First-principles data

## Cs2MgSnCl6 (No. 225)
r²SCAN results
magnetization M: 0.00 Bohr magnetons per atom

## Co2Pt (No. 63)
r²SCAN results
magnetization M: 1.40 Bohr magnetons per atom

## ScSbSe3 (Pnma)
r²SCAN+D4 results
magnetization M: 0.00 Bohr magnetons per atom

## Zn2GeCl3F3 (No. 33)
HSE06 results
magnetization M: 0.00 Bohr magnetons per atom

## KHgI3 (Pna21)
r²SCAN+rVV10 results
magnetization M: 0.00 Bohr magnetons per atom

## CoNiBe3 (No. 107)
r²SCAN results
magnetization M: 0.00 Bohr magnetons per atom

## AlBS3 (No. 9)
r²SCAN+rVV10 results
magnetization M: 0.00 Bohr magnetons per atom

## LiAl2VN4 (No. 10)
r²SCAN results
magnetization M: 0.00 Bohr magnetons per atom